crystal & system & functional & switched charge density along c divided by two (P$_s$) [μC/cm²] & average anion displacement relative to the cations [Å] & effective charge per anion over the polarization reversal path [e] \\
\hline
AlN (wurtzite), Sc content 41.7% of cation sites & -2% biaxially strained (0001) film, disorder represented by a single Al$_{28}$Sc$_{20}$N$_{48}$ SQS, concerted polarization flip through the flat-layered hexagonal structure & r2SCAN+rVV10 & 117.1 & 1.150 & -2.96 \\